Computed values

V5Mn4Rh intermetallic [P4/mmm] by r2SCAN meta-GGA => nearest neighbours (V–Mn) 2.57 Å, nearest neighbours (V–Rh) 2.64 Å
strontium actinium sulfide (SrAc2S4) [I-42d] by r²SCAN+rVV10 => mean Bader basin volume (Sr) 18.3 Å³, mean Bader basin volume (Ac) 23.6 Å³, mean Bader basin volume (S) 29.0 Å³
YbAgGe [P-62m] by r2SCAN meta-GGA => interband ε2 (0.5 eV) 39, interband ε2 (0.75 eV) 26, interband ε2 (1 eV) 17, interband ε2 (1.25 eV) 11, interband ε2 (1.5 eV) 11, interband ε2 (2 eV) 15
CsAg7S4 [P4/n] by r2SCAN meta-GGA => electrons per atom (filled shells, Cs 5p) 6.0, band centre from the valence band top (filled shells, Cs 5p) -8.45 eV, electrons per atom (filled shells, Ag 4d) 9.8, band centre from the valence band top (filled shells, Ag 4d) -3.91 eV, electrons per atom (filled shells, S 3p) 5.0, band centre from the valence band top (filled shells, S 3p) -2.95 eV
Ca3Pt8Cu intermetallic [R3m] by r2SCAN meta-GGA => mean Bader basin volume (Ca) 12.5 Å³, mean Bader basin volume (Pt) 20.6 Å³, mean Bader basin volume (Cu) 15.0 Å³
FeCO3 [C2/c] by GW (G0W0@HSE06) => calculated least direct gap 5.21 eV, calculated band gap with spin-orbit coupling 5.21 eV, quasiparticle weight at valence top 0.78, quasiparticle weight at conduction bottom 0.81
Sr2MnSbSe5 [Cmc2_1] by r²SCAN+rVV10 => field gradient Vzz (Mn) 0.84 ×10²¹ V/m², field gradient's asymmetry (Mn) 0.37, quadrupole coupling size (Mn) 6.72 MHz, highest NQR line (Mn) 1.97 MHz, field gradient Vzz (Sb) -11.1 ×10²¹ V/m², field gradient's asymmetry (Sb) 0.00
Na3YCr2S6 [C2/m] by r²SCAN shifted to the HSE06 gap => refractive index at long wavelengths 2.42, electronic permittivity 5.87, refractive index at 589 nm 2.62, birefringence at long wavelengths 0.201, birefringence at 589 nm 0.286, Abbe number 7.7
Cs2Co(CO3)2 [C2/m] by r²SCAN+U+rVV10 => formation energy -1.69 eV per atom
yttrium chromium gallium nitride (Y2Cr4Ga3N3) [C2/c] by r²SCAN shifted to the HSE06 gap => refractive index at 589 nm (at 3° from c) 4.08, refractive index at 589 nm (along b) 4.20, refractive index at 589 nm (nearly perpendicular to the bc plane) 4.36
indium chromium fluoride (InCrF3) [P-1] by r²SCAN+U+rVV10 => electron density of states mass 2.4 m_e, effective density of conduction states at 300 K 9.6e+19 per cm³, distance to the next conduction band of its spin 0.82 eV, hole mass 1.5 m_e, hole density of states mass 4.1 m_e, effective density of valence states at 300 K 2.1e+20 per cm³
TiAl intermetallic [Pmma] by r2SCAN meta-GGA => log moment slope with log volume 1.64, hydrostatic bulk modulus 115 GPa [observed: TiAl (γ, P4/mmm): bulk modulus 110 GPa (298 K)]